r2SCAN predicts that orthorhombic K2Li14O14Pb3 (Immm, #71) (absolute temperature 300 K) has a κ_lat of 2.1 W/(m K), a lattice thermal conductivity without isotope scattering of 2.1 W/(m K), a polycrystalline lattice thermal conductivity (100 nm grain size) of 1.7 W/(m K), a phonon thermal diffusivity D_ph of 0.74 mm²/s, a constant-volume volumetric heat capacity ρc_v of 2.82 MJ/(m³ K) and a mode-heat-capacity-weighted average anharmonic linewidth as a percentage of frequency of 5.2.
r2SCAN predicts that orthorhombic F4Pt (Fdd2, #43) (absolute temperature 300 K) has a lattice thermal conductivity κ_L in the a direction of 3.8 W/(m K), a lattice thermal conductivity κ_l in the b direction of 5.2 W/(m K) and a c-axis lattice thermal conductivity of 2.8 W/(m K).
r2SCAN+rVV10 predicts that AgAlSnTe4 (I-4) (at 600 K) has a lattice thermal conductivity κ_L in the a direction of 0.97 W/(m K), a lattice thermal conductivity κ_l in the b direction of 0.97 W/(m K) and a c-axis lattice thermal conductivity of 1.1 W/(m K).
r2SCAN+rVV10 predicts that rhombohedral CaLaPS (R3m, #160) (absolute temperature 300 K) has a κ_lat of 7.0 W/(m K), a lattice thermal conductivity without isotope scattering of 7.1 W/(m K), a polycrystalline lattice thermal conductivity (100 nm grain size) of 4.6 W/(m K), a phonon thermal diffusivity D_ph of 4.6 mm²/s, a constant-volume volumetric heat capacity ρc_v of 1.51 MJ/(m³ K) and a mode-heat-capacity-weighted average anharmonic linewidth as a percentage of frequency of 1.0.
r2SCAN+rVV10 predicts that orthorhombic Ba3PtS2 (Immm, #71) (absolute temperature 300 K) has a κ_lat of 3.7 W/(m K), a lattice thermal conductivity without isotope scattering of 3.7 W/(m K), a polycrystalline lattice thermal conductivity (100 nm grain size) of 2.3 W/(m K), a phonon thermal diffusivity D_ph of 3.0 mm²/s, a constant-volume volumetric heat capacity ρc_v of 1.24 MJ/(m³ K) and a mode-heat-capacity-weighted average anharmonic linewidth as a percentage of frequency of 1.5.
r2SCAN predicts that orthorhombic AlMgS4Y (Imma, #74) (absolute temperature 600 K) has a κ_lat of 3.2 W/(m K), a lattice thermal conductivity without isotope scattering of 3.2 W/(m K), a polycrystalline lattice thermal conductivity (100 nm grain size) of 2.2 W/(m K), a phonon thermal diffusivity D_ph of 1.7 mm²/s, a constant-volume volumetric heat capacity ρc_v of 1.87 MJ/(m³ K) and a mode-heat-capacity-weighted average anharmonic linewidth as a percentage of frequency of 4.2.
r2SCAN+U predicts that rhombohedral B2CrO6Y (R-3, #148) (absolute temperature 300 K) has a κ_lat of 12 W/(m K), a lattice thermal conductivity without isotope scattering of 12 W/(m K), a polycrystalline lattice thermal conductivity (100 nm grain size) of 7.3 W/(m K), a phonon thermal diffusivity D_ph of 4.8 mm²/s, a constant-volume volumetric heat capacity ρc_v of 2.53 MJ/(m³ K) and a mode-heat-capacity-weighted average anharmonic linewidth as a percentage of frequency of 1.2.
r2SCAN gives alpha-AlBO4Pb (absolute temperature 600 K) a κ_lat of 2.7 W/(m K), a lattice thermal conductivity without isotope scattering of 2.8 W/(m K), a polycrystalline lattice thermal conductivity (100 nm grain size) of 2.3 W/(m K), a phonon thermal diffusivity D_ph of 0.89 mm²/s, a constant-volume volumetric heat capacity ρc_v of 3.08 MJ/(m³ K) and a mode-heat-capacity-weighted average anharmonic linewidth as a percentage of frequency of 3.6.
r2SCAN+rVV10 predicts that rhombohedral HgSSeZn (R3m, #160) (absolute temperature 300 K) has a lattice thermal conductivity κ_L in the a direction of 2.1 W/(m K), a lattice thermal conductivity κ_l in the b direction of 2.1 W/(m K) and a c-axis lattice thermal conductivity of 0.94 W/(m K).
r2SCAN gives triclinic GeSi7Ti4 (P-1, #2) (absolute temperature 600 K) (remark: metallic, and in good metals electrons carry most of the heat; by PBEsol, their part is 39 W/(m K) at 300 K; the lattice part leaves out scattering by electrons, so may be too high) a lattice thermal conductivity κ_L in the a direction of 9.3 W/(m K), a lattice thermal conductivity κ_l in the b direction of 5.9 W/(m K) and a c-axis lattice thermal conductivity of 9.2 W/(m K).
r2SCAN predicts that monoclinic O6Te2Ti (P21/c, #14) (absolute temperature 300 K) has a lattice thermal conductivity κ_L in the a direction of 1.7 W/(m K), a lattice thermal conductivity κ_l in the b direction of 1.6 W/(m K) and a c-axis lattice thermal conductivity of 1.1 W/(m K).
r2SCAN+rVV10 predicts that Sr2ZnAsP (Cmc21) (at 600 K) has a lattice thermal conductivity κ_L in the a direction of 1.3 W/(m K), a lattice thermal conductivity κ_l in the b direction of 0.53 W/(m K) and a c-axis lattice thermal conductivity of 0.88 W/(m K).